Simulation summary

GGA-PBEsol predicts that a silicon-for-aluminum substitution (site 2 of 4) in Ga₂Al₄AsSb₅ in P3m1, No. 156 (1 of 16 replaced) has a calculated highest occupied to lowest unoccupied eigenvalue gap of 0.000 eV.
HSE predicts that a 2D form of TaSnPtS₆ (remark: doubtful) has an electron work function of 5.28 eV.
r²SCAN predicts that BeZnSe₂ (100) in Pmn2₁, No. 31 (film thickness 9.5 Å) has a valence band maximum below the vacuum level of 6.12 eV.
PET-MAD-S 1.6 (machine-learned potential) predicts that Li₂BaCd₂Ge₂ in R3̄m, No. 166 (remark: without LO-TO splitting) has a highest-frequency Γ mode without LO–TO splitting of 319 cm⁻¹.
HSE gives Pb2AlTaO6 in Fm-3m a calculated largest gap near EF of 3.757 eV and a calculated highest occupied to lowest unoccupied eigenvalue gap of 3.757 eV.
GGA-PBEsol gives the (11-20) surface of ScTlGeCl6 in P312 (10.0 Å film) a γ_surf of 0.18 J/m^2.
LDA predicts that PdAu₄Al (010) in Amm2, No. 38 (film thickness 6.0 Å) (remark: doubtful) has a density of states within about 0.2 eV of the Fermi energy of 0.277 states/eV per atom.
HSE gives a neutral rhodium-on-antimony antisite defect (4-fold site) in Sr₂Rh₄GeSb₃ in P4̄m2, No. 115 (30-atom cell, chemical potentials of the pure elements) (remark: doubtful: it includes the strain energy of another functional's geometry) an E_form of 1.48 eV.
r2SCAN+rVV10 predicts that L12 TiIr₃ (111) (film thickness 4.4 Å) has a γ_surf of 2.94 J/m^2.
r²SCAN predicts that Cl substituting for Se in a sheet of Pd2Te2SeS (1 in 4) (remark: doubtful) has an electron work function of 6.16 eV.
SOGGA11 predicts that a gallium-for-aluminum substitution (9-fold site) in PdAl₃ in Pnma, No. 62 (1 of 24 replaced) has a density of states within about 0.4 eV of the Fermi energy of 0.261 states/eV per atom.
HISS gives Ag₈Al (001) in I4/mmm, No. 139 (film thickness 8.1 Å) (remark: doubtful: the k-mesh, or the interpolation on it, may be too coarse) a density of states within about 0.2 eV of the Fermi energy of 0.269 states/eV per atom.
MS-B86bl gives L21 TiPd₂In (110) (film thickness 9.0 Å) a density of states within about 0.2 eV of the Fermi energy of 0.825 states/eV per atom.
AM05 predicts that Sc₄Ni₄Ga₃Si in P2/m, No. 10 (remark: doubtful: it includes the strain energy of another functional's geometry) has a formation enthalpy of -0.69 eV/atom.
r²SCAN predicts that a germanium-for-nickel substitution (site 1 of 2) in La₄Ni₃O₈ in I4/mmm, No. 139 (1 of 6 replaced) (remark: doubtful: the cells may be in different spin or electronic states, so their differences needn't come from the stated change) has an energy of substitution of -0.31 eV.
GGA-PBEsol gives Sn₆Si₃Ge in Cm, No. 8 a Sn₃Si₂–Sn₃Ge₂ mixing energy (Imm2 endmembers as reference) of 1.094 meV per atom.
GGA-PBEsol predicts that a neutral selenium-on-cadmium antisite defect (site 3 of 3) in Cd₅S₄Se in R3̄m, No. 166 (30-atom cell, chemical potentials of the pure elements) has an E_form of 1.71 eV.
HISS gives KNaPdSe₂ (110) in Cmc2₁, No. 36 (film thickness 14.3 Å) a calculated direct gap Eg,dir of 0.189 eV.
MACE-MPA-0 (machine-learned potential) predicts that MnPdAu₄Ni₆ in Pmm2, No. 25 has a Hill-averaged shear modulus GH of 19.11 GPa, a Hill-averaged Young's modulus of 55.06 GPa, a frequency of the highest optical mode at Γ in the computed cell of 251.9 cm⁻¹, a MnPd₅Ni₆–MnAu₅Ni₆ mixing energy (Pmm2 endmembers as reference) of -5.573 meV per atom, a Poisson's ratio νH in the Hill approximation of 0.441 and a polycrystalline P-wave velocity of 3.753 km/s.
LDA gives a neutral S-on-Mo antisite in TiMoSTe3 in P3m1 (54-atom cell) a highest spin magnetic moment among all atomic sites of 0.000 Bohr magnetons.
r²SCAN predicts that the (100) surface of HgS in Pmn21 (9.6 Å film) has an electron affinity of 5.05 eV.
HSE predicts that a (11-20) film of Li2TlAsI6 (about 11 Å thick (on the ordered crystal's own axes), with Cl for the outermost I) (remark: doubtful: a label or description may not fit the structure that was computed) has an electron affinity of 4.10 eV.
MACE-MPA-0 (machine-learned potential) gives the (100) surface of Pb6S5Te in C2/m (10.4 Å film) a γ_surf of 0.24 J/m^2.
HSEsol predicts that a neutral sulfur vacancy defect (site 3 of 4) in Mg₂Pb₅S₄Se₃ in R3m, No. 160 (42-atom host supercell) has a calculated largest gap near EF of 0.662 eV and a calculated highest occupied to lowest unoccupied eigenvalue gap of 0.662 eV.